formula	space group	case	theory	remark	result
rhombohedral ordered In0.5Al0.5As	R3m	vacant Al site, in the growth that favours it most	r²SCAN+rVV10 with HSE06 band edges	further charges may be stable	defect formation energy at the valence band maximum (q = +1) 1.99 eV; defect formation energy at the valence band maximum (q = 0) 2.46 eV; defect formation energy at the valence band maximum (q = -1) 3.21 eV; defect formation energy at the valence band maximum (q = -3) 4.66 eV
trigonal MgGeTeO6	P-31c	Sb atom occupying a Ge lattice site, in equilibrium with the phases into which the crystal would decompose	r²SCAN with HSE06 band edges	further charges may be stable	defect formation energy at the valence band maximum (q = +1) -1.92 eV; defect formation energy at the valence band maximum (q = -1) 7.14 eV
lithium niobate-type zinc metagermanate	-	Sm atom occupying a Zn lattice site, in the growth that favours it most	r²SCAN with HSE06 band edges	-	defect formation energy at the valence band maximum (q = +1) -1.88 eV; defect formation energy at the valence band maximum (q = 0) 1.78 eV
tetragonal AgHg2GaS4	I-42m	Nd atom occupying a Hg lattice site, in the growth that favours it most	r²SCAN with HSE06 band edges	-	defect formation energy at the valence band maximum (q = +1) 0.04 eV; defect formation energy at the valence band maximum (q = 0) 1.22 eV
TmOI	P4/nmm	O vacancy, in the growth that favours it most	r²SCAN+rVV10 with HSE06 band edges	further charges may be stable	defect formation energy at the valence band maximum (q = +2) -3.77 eV; defect formation energy at the valence band maximum (q = +1) -2.37 eV; defect formation energy at the valence band maximum (q = 0) 0.09 eV
3R beta-CuSCN	R3m	N on S's site, in equilibrium with the phases into which the crystal would decompose	r²SCAN with HSE06 band edges	-	defect formation energy at the valence band maximum (q = 0) 0.60 eV; defect formation energy at the valence band maximum (q = -1) 1.49 eV
tetragonal BaCuSeF	P4/nmm	Cu antisite on the Ba site, in the growth that favours it most	r²SCAN with HSE06 band edges	-	defect formation energy at the valence band maximum (q = 0) 2.74 eV; defect formation energy at the valence band maximum (q = -1) 2.84 eV; defect formation energy at the valence band maximum (q = -2) 4.37 eV; defect formation energy at the valence band maximum (q = -3) 6.00 eV
monoclinic lanthanum diarsenide	P2_1/c	Si atom occupying an As lattice site, site 4e at 0.28 0.62 0.45, in the growth that favours it most	r²SCAN+rVV10 with HSE06 band edges	-	defect formation energy at the valence band maximum (q = +1) 1.44 eV; defect formation energy at the valence band maximum (q = 0) 1.37 eV; defect formation energy at the valence band maximum (q = -1) 1.55 eV
sulvanite-type copper tantalum telluride	-	vacant Cu site, in the growth that favours it most	r²SCAN+rVV10 with HSE06 band edges	-	defect formation energy at the valence band maximum (q = 0) 1.08 eV; defect formation energy at the valence band maximum (q = -1) 1.18 eV
half-Heusler LiAlGe	-	Mg atom occupying an Al lattice site, in the growth that favours it most	r²SCAN with HSE06 band edges	-	defect formation energy at the valence band maximum (q = 0) 0.26 eV; defect formation energy at the valence band maximum (q = -1) 0.28 eV
rhombohedral ordered Ga0.5Al0.5P	R3m	P antisite on the Al site, in the growth that favours it most	r²SCAN with HSE06 band edges	-	defect formation energy at the valence band maximum (q = +2) -0.45 eV; defect formation energy at the valence band maximum (q = +1) 0.72 eV; defect formation energy at the valence band maximum (q = 0) 2.16 eV; defect formation energy at the valence band maximum (q = -1) 4.25 eV; defect formation energy at the valence band maximum (q = -2) 6.83 eV
SrCa(CO3)2	Pmc21	Sr on Ca's site, in the growth that favours it most	r²SCAN with HSE06 band edges	further charges may be stable	defect formation energy at the valence band maximum (q = 0) 0.18 eV